Calculated properties

Formula & System & Theory & Remark & PKa at 25 °C \\
\hline
reaction [MoO₂(C₆H₅O₂)(OH)(H₂O)](aq) ⇌ [MoO₂(C₆H₄O₂)(OH)(H₂O)]⁻(aq) + H⁺(aq) & ligand, in any protonation state: catecholate & PBE0-D3(BJ)/SMD//B3LYP-D4 with 12 explicit outer waters & the same calculation in ωB97M-V/SMD missed its lab check; the method's mean absolute error on like measurements is 2.2 log units & 5.5 \\
the aqueous equilibrium [NbO(H2PO4)(OH)2(H2O)2] ⇌ [NbO(HPO4)(OH)2(H2O)]⁻ + H2O + H⁺ & ligand, in any protonation state: phosphate & PBE0-D3(BJ)/SMD//B3LYP-D4 with no outer waters and a literature proton hydration energy & the same calculation in ωB97M-V/SMD missed its lab check; the method's mean absolute error on like measurements is 4.1 log units & 0.9 \\